compound & symmetry & case & theory & remark & result \\
\hline
ZrSn3SSe7 & P1 & neutral S-on-Se antisite (site 1 of 7), 24-atom cell & rVV10 & - & calculated HOMO-LUMO energy gap ΔEHL 0.000 eV \\
Cu2CdSnTe4 & #121 & Mn_{Cd} defect, 1 of 4 replaced & HSEsol & - & calculated HOMO-LUMO energy gap ΔEHL 0.687 eV; cell spin magnetic moment 5 μB; largest atomic spin magnetic moment 4.595 μB \\
MnSn4Te5 & #79 & neutral Va_{Te} defect (next to 1 Mn and 5 Sn), 30-atom simulation cell & HISS & not the ground state; doubtful: the moment doesn't fit the electron count, so bands are partly filled on this k-mesh & calculated HOMO-LUMO energy gap ΔEHL 0.000 eV; cell spin magnetic moment 14.45 μB; largest atomic spin magnetic moment 4.688 μB \\
Zr2TiVS8 & #164 & Cl_{S} defect (site 1 of 4), 1 of 24 replaced & rev-vdW-DF2 & doubtful: the moment doesn't fit the electron count, so bands are partly filled on this k-mesh & calculated HOMO-LUMO energy gap ΔEHL 0.000 eV \\
YSiO & #166 & neutral Va_{Si} defect, 24-atom simulation cell & r2SCAN & - & calculated HOMO-LUMO energy gap ΔEHL 0.000 eV \\
Ba2LaRuO6 & R-3 & Y substituting for Ba, 1 in 6 & PBE0 & not the ground state & calculated HOMO-LUMO energy gap ΔEHL 0.434 eV; cell spin magnetic moment 8 μB; largest atomic spin magnetic moment 1.847 μB \\
Sn2GeS2Se4 & - & Bi_{Sn} defect in a sheet, with 25% bismuth & HSE06 & doubtful: the k-mesh, or the interpolation on it, may be too coarse & calculated HOMO-LUMO energy gap ΔEHL 0.000 eV; cell spin magnetic moment 0.000 μB; largest atomic spin magnetic moment 0.000 μB \\
MnAl5 & #189 & - & HSE06 & - & calculated HOMO-LUMO energy gap ΔEHL 0.056 eV \\
Cd3Hg3S5Te & #156 & - & HSEsol & doubtful: the run may have ended in a false, metastable or unconverged electronic or spin state & calculated HOMO-LUMO energy gap ΔEHL 0.083 eV \\
Na2TaVSe4 & #187 & I_{Se} defect (3-fold site), 1 of 16 replaced & mTASK & - & calculated HOMO-LUMO energy gap ΔEHL 0.000 eV \\
CsRbY2Se4 & #187 & neutral Va_{Y} defect, 32-atom simulation cell & DD-PBE0 & - & calculated HOMO-LUMO energy gap ΔEHL 0.000 eV \\
In3GaAs3Sb & #25 & neutral Va_{Sb} defect, 32-atom simulation cell & BLYP & doubtful: the moment doesn't fit the electron count, so bands are partly filled on this k-mesh & calculated HOMO-LUMO energy gap ΔEHL 0.000 eV \\
CdZn5SeTe5 & #156 & I_{Se} defect, 1 of 4 replaced & PBEsol & - & calculated HOMO-LUMO energy gap ΔEHL 0.000 eV \\
InAl3B2P6 & #1 & neutral Va_{Al} defect (site 2 of 3), 24-atom simulation cell & r²SCAN+D4 & - & calculated HOMO-LUMO energy gap ΔEHL 0.000 eV \\
Ti3InN & #166 & B_{N} defect, 1 of 7 replaced & r2SCAN & - & calculated HOMO-LUMO energy gap ΔEHL 0.000 eV \\
In4P2AsSb & #38 & N_{As} defect (site 2 of 2), 1 of 4 replaced & TM & - & calculated HOMO-LUMO energy gap ΔEHL 0.000 eV \\